{"formula": "NH2/NH-terminated amorphous Si3N4 (4.3 NH2/nm², 4.3 NH/nm²)", "case": "reaction N-H* + WCl5 → N-WCl4* + HCl, 1.16 nm² of surface per supercell", "xc": "optB88-vdW//r2SCAN+rVV10", "remark": "r2SCAN+rVV10 missed its lab check on barriers; includes a surface proton's move; its edge-sharing tetrahedra may be unusually reactive; one patch of a glass that a learned potential made; other bonds change too; the slab has a lower form", "activation barrier from the adsorbed state [eV]": 0.78}
{"formula": "the gas-phase protolysis Ru(C2H5)Cp(CO)2 + HN(CH3)2 → Ru(N(CH3)2)Cp(CO)2 + C2H6", "xc": "ωB97M-V//ωB97X-D3(BJ)", "remark": "this method missed its lab check on activation energies", "activation enthalpy ΔH‡ at 298 K for the singlet pathway from isolated reactants [kJ mol⁻¹]": 224.5}